crystal; space group; case; experimental value; functional; theoretical band gap [eV]
Ga3AlP2As2; Pmm2; uniaxial [001] strain of -1%; -; PBE+D3; 1.1
t-Se; -; uniaxial [11-20] strain of -1.6%; unstrained Se (P3121): band gap 1.8 eV (0 K); PBE+D4; 0.4
BaSnGe3O9; P-6c2; at p = 8 GPa; -; HSE06@PBE; 5.2
Na2CuCl3; P-3m1; at 12 GPa; -; PBEsol; 2.6